compound, space group, theory, volume [Å³ per atom]
CrZrSb, "Pnma, no. 62", MACE-MPA-0 (machine-learned potential), 20